DFT results

| crystal | symmetry | system | method | remark | result |
|---|---|---|---|---|---|
| Ca2LaGaN | P4/mmm | - | MS0 | - | average volume per atom 24.1 Å^3/atom |
| KLi2Ag2NBr2 | R-3m | - | PET-OMat-S (machine-learned potential) | doubtful: the cell and its end members may not have kept one structure | KLi₄NBr₂–KAg₄NBr₂ mixing energy (R3̄m endmembers as reference) 33.3 meV atom⁻¹ |
| Y₂PtZn | P4/mmm | - | HSE | - | DOS within ~0.2 eV of EF 0.434 states/eV per atom; mean magnitude of the group velocity on the Fermi surface 5.993 10⁵ m/s; shear modulus (VRH average) 39.30 GPa; polycrystalline Young's modulus (Hill) 101.4 GPa; elastic tensor component C11 138.5 GPa; elastic tensor component C12 65.99 GPa |
| YAuO₂ | R3̄m | - | SCAN+rVV10 | - | calculated Eg 2.77 eV |
| NiAu₂CuSn₂ | Immm | P = 4 GPa | r²SCAN | - | longest Au–X distance (X = first-shell neighbor) 2.850 Å; relative volume change -3.157 % |
| Al2BP3 | P3m1 | - | LDA | - | calculated Eg 0.99 eV |
| GaBr2I | C2/m | at 2 GPa | HSE06+BSE | - | EB of the lowest-lying direct exciton 0.964 eV; lowest dipole-allowed exciton energy 2.951 eV; refractive index at λ = 589 nm from the Bethe–Salpeter equation 2.247 |
| LaPtSbO6 | P312 | - | LDA | without LO-TO splitting | highest-frequency Γ mode without LO–TO splitting 679 cm⁻¹ |
| Mg₃HgO₄ | Cmmm | - | HSE | - | calculated direct gap Eg,dir 2.568 eV |
| MgAgAs-type TiPtGe | - | +2% strain applied along the [111] axis | PBEsol on HSE06 bands + SOC | - | orientation-averaged mobility of holes at 300 K 104.8 cm²/Vs; hole mobility parallel to the applied stress at 300 K 55.23 cm²/Vs; μp (⊥ stress, avg., 300 K) 129.6 cm²/Vs |
| Nb₂Mo₃ | R3̄m | P = 2 GPa | PET-OMAD-S (machine-learned potential) | - | lowest zone-center optical phonon frequency (negative if imaginary) 190.7 cm⁻¹ |
| half-Heusler TiIrAs | F-43m | -0.5% biaxial strain in the (001) plane | PBEsol+DMFT | - | calculated Eg 0.82 eV |